Computed values

RPBE on rescaled r²SCAN geometries gives brittle cleavage along a (101̄0) sheet of Si solutes occupying Ta lattice sites in NTa (No. 187) (WC prototype, Si coverage 2.95 nm⁻², i.e. 1 Si per 4 primitive in-plane cells, charge-neutral supercell, cut through an interplanar gap of 1.70 Å, one face N-terminated and the other Ta-terminated) (remark: not checked against measurements; may be of another magnetic state; the clean faces are a reconstruction, which may need heat to form) a segregation energy per Si atom from the bulk to the relaxed fracture surface (negative for an embrittler) of -0.58 eV, a relative shift of the relaxed separation work from the pure-crystal value of -9.2 % and a relaxed work of separation W_sep (both surfaces combined) of 2.65 J/m2.
r2SCAN meta-GGA predicts that an O atom (bonded to 4 In; 3.47 Å from the defect) at interstitial H (charge -1; as a hydroxyl; nearest metals In at 2.6 Å, In at 2.6 Å, In at 2.9 Å, In at 3.2 Å and In at 3.5 Å) in amorphous oxide of In and Ga in the atomic ratio 3:1 (remark: not checked against measurements; a learned potential made the glass; metals trap two of the electrons, and in HSE06 such forms are almost never as stable as charge +1; without the cell's charged background, about 0.2 eV higher per unit of positive charge; with the core hole its sign may differ) has an O 1s XPS binding energy shift (initial-state approximation) referenced to the mean of all O sites in the defect-free film of -0.40 eV and a ΔE_B(O 1s, initial state) with respect to the same site in the defect-free cell of -0.11 eV.
harmonic transition-state theory on r²SCAN+rVV10//rev-vdW-DF2 gives detachment of the C(CHCH₃)CHCHCHCH ring from Ni(cyclo[C(CHCH₃)CHCHCHCH])* on Ni(111), with both the ring and Ni remaining adsorbed (remark: the same calculation in rev-vdW-DF2 missed its lab check on barriers; an adsorbate's ring lies on the surface, and has nearly left its metal) a log10(k_f/s⁻¹) at 200 °C of 9.2, a log10(k_f/s⁻¹) at 300 °C of 9.8 and a log10(k_f/s⁻¹) at 400 °C of 10.2.
ωB97M-V//ωB97X-D3(BJ) predicts that gaseous WBr2F3 has a ground-state spin multiplicity (2S+1) of 2.
HSE06 ΔSCF on r²SCAN geometries predicts that a Ge dopant on a La site in hexagonal La₂O₃ (charge -3, atom: Ge with 2 O at 2.00 to 2.09 Å and 2 La at 3.15 to 3.24 Å, part of the defect) (remark: such values missed their lab check) has a Ge 2p core-level binding energy shift relative to substitutional Ge on the La site in charge state +1 of -3.01 eV.
r2SCAN meta-GGA gives Bi on Ge's site next to C on Ge's site in diamond-cubic Ge (Fd-3m) (at the measured lattice, charge +1, C3v symmetry, local vibrational mode: the highest of 2, 2-fold degenerate) a harmonic isotope shift ν(¹³C) − ν(¹²C) for substitution of the defect C atom of -19.4 1/cm.
HSE06 hybrid DFT gives a Pd dopant on a Ga site in zinc blende AsGa (No. 216) (total magnetic moment 2 μB for q = +1 and 3 μB for q = 0) (remark: the spin is unsure; such values missed their lab check) a Franck–Condon shift d_FC in charge state +1, from the geometry of charge state 0 of 0.07 eV, a Huang–Rhys factor in charge state +1, starting from the geometry of charge state 0 of 4.9, a ħω_eff, charge state q = +1, along the +1/0 configuration coordinate of 12 meV, a Franck–Condon shift d_FC in charge state 0, from the geometry of charge state +1 of 0.08 eV, a Huang–Rhys factor in charge state 0, starting from the geometry of charge state +1 of 5.5 and a ħω_eff, charge state q = 0, along the +1/0 configuration coordinate of 14 meV.
HISS predicts that a Si dangling bond (backed by three Si, a centre of the Pb family) near the interface of SiO₂ on biaxially strained Si₀.₇₅Ge₀.₂₅(110) (in-plane lattice constant of Si) (0.9 Å into the Si0.75Ge0.25 from interface 1, total charge 0, reaction: Si• + NH3 → Si-NH2 + H) (remark: one path at one site in one model; the bonds that change differ from those named; the released atom ends up bonded, not free; not checked against measurements) has an E_TS relative to neutral DB + NH₃(g) of 1.13 eV.